Computed values

When an ordered monolayer of the thiol C18H38S (R-SH → RS* + H*, R = octadecyl, H* on a surface anion) on bare rutile GeO2(110) is calculated with BEEF-vdW on rev-vdW-DF2 geometries (remark: not checked against measurements; sensitive to the slab's thickness; a small difference, which magnifies errors; at one density or more, not every molecule is bonded to the surface; at one density or more, protons moved, so the layer isn't quite the equation's product), the ΔE per added molecule (3.74 → 4.20 molecules/nm², ΔE < 0 favorable) is -2.8 eV.

We ran optB88-vdW on rev-vdW-DF2 geometries on an ordered monolayer of the phosphonic acid C12H11O3P (R-PO(OH)2 → RPO3H* + ½ H2, R = biphenyl-4-yl) on bare Ta(110) surface (remark: not checked against measurements; a small difference, which magnifies errors; at one density or more, a proton has passed between the heads, so the equation gives their average form) and found that its ΔE per added molecule (4.35 → 5.21 molecules/nm², ΔE < 0 favorable) is -1.3 eV.